Calculated properties

| Formula | Symmetry | Theory | Remark | Energy of mixing ΔE_mix (reference states: Sn3Si4C3 and Ge3Si4C3, both in space group Cm) [meV/atom] |
|---|---|---|---|---|
| Sn2GeSi4C3 | Cm | LAK | doubtful: it includes the strain energy of another functional's geometry | 16.78 |